Calculated properties

At the HSE level, the complex formed by interstitial iron and gold on a lattice site (Fe_i–Au_Si) in diamond cubic Si [Fd-3m] (charge 0, spin 3/2, about Cs symmetry, nucleus: Si with 3 Si at 2.34 to 2.39 Å, 1 Au at 2.47 Å and 1 Fe at 2.57 Å, 2.57 Å from the atom with the most spin, mean of 2 alike) (remark: the isotropic part lacks core polarization) shows a smallest-magnitude principal value of the ²⁹Si hyperfine tensor of 3.83 MHz, a ²⁹Si hyperfine parameter A2 (principal values ordered by magnitude) of 8.96 MHz and a largest-magnitude principal component of A(²⁹Si) of 15.8 MHz. According to HSE, interstitial rhodium (Rh_i) in beta-Si3N4 (charge +1, spin 1, about S6 symmetry, nucleus: Si with 4 N at 1.71 to 1.76 Å, 2.81 Å from the atom with the most spin, mean of 6 alike) (remark: the isotropic part lacks core polarization) has a smallest-magnitude principal value of the ²⁹Si hyperfine tensor of -0.43 MHz, a ²⁹Si hyperfine parameter A2 (principal values ordered by magnitude) of 1.23 MHz and a largest-magnitude principal component of A(²⁹Si) of 1.26 MHz. At the HSE level, a copper-for-hafnium substitution (Cu_Hf) in hafnon (HfSiO4) (charge -2, spin 1/2, about C2v symmetry, nucleus: Si with 4 O at 1.61 to 1.64 Å, 3.58 Å from the atom with the most spin, mean of 2 alike) (remark: the isotropic part lacks core polarization) shows a smallest-magnitude principal value of the ²⁹Si hyperfine tensor of -5.33 MHz, a ²⁹Si hyperfine parameter A2 (principal values ordered by magnitude) of -5.43 MHz and a largest-magnitude principal component of A(²⁹Si) of -8.19 MHz. At the HSE level, a nitrogen-for-oxygen substitution (N_O) in zircon (ZrSiO4) (charge +2, spin 1/2, about C1 symmetry, nucleus: Si with 4 O at 1.60 to 1.78 Å, 2.58 Å from the atom with the most spin) (remark: a lower, rearranged state exists; the isotropic part lacks core polarization) shows a smallest-magnitude principal value of the ²⁹Si hyperfine tensor of -20.2 MHz, a ²⁹Si hyperfine parameter A2 (principal values ordered by magnitude) of -21.1 MHz and a largest-magnitude principal component of A(²⁹Si) of -31.3 MHz. At the HSE level, the complex formed by a magnesium-for-silicon substitution and a hafnium-for-silicon substitution (Mg_Si–Hf_Si) in α-quartz SiO2 [P3221] (charge -1, spin 1/2, about C1 symmetry, nucleus: Si with 4 O at 1.61 to 1.65 Å, 4.15 Å from the atom with the most spin) (remark: HSE06, which gave the structure, may spread the hole too far; the isotropic part lacks core polarization) shows a smallest-magnitude principal value of the ²⁹Si hyperfine tensor of 0.47 MHz, a ²⁹Si hyperfine parameter A2 (principal values ordered by magnitude) of 1.06 MHz and a largest-magnitude principal component of A(²⁹Si) of 1.07 MHz. At the HSE level, the complex formed by a vanadium-for-silicon substitution and a sulfur-for-carbon substitution in 4H-SiC (4H polytype, charge +2, spin 1/2, on the quasi-cubic site of C and the quasi-cubic site of Si, about Cs symmetry, nucleus: Si with 4 C at 1.86 to 1.90 Å, 3.23 Å from the atom with the most spin, mean of 2 alike) (remark: the isotropic part lacks core polarization) shows a smallest-magnitude principal value of the ²⁹Si hyperfine tensor of -5.28 MHz, a ²⁹Si hyperfine parameter A2 (principal values ordered by magnitude) of -5.82 MHz and a largest-magnitude principal component of A(²⁹Si) of -7.71 MHz. At the HSE level, Cr on Si's site in Si2N2O [Cmc21] (charge -1, spin 3/2, about C1 symmetry, nucleus: Si with 1 O at 1.62 Å and 3 N at 1.66 to 1.74 Å, 3.02 Å from the atom with the most spin) (remark: the isotropic part lacks core polarization) shows a smallest-magnitude principal value of the ²⁹Si hyperfine tensor of -5.64 MHz, a ²⁹Si hyperfine parameter A2 (principal values ordered by magnitude) of -6.40 MHz and a largest-magnitude principal component of A(²⁹Si) of -7.85 MHz.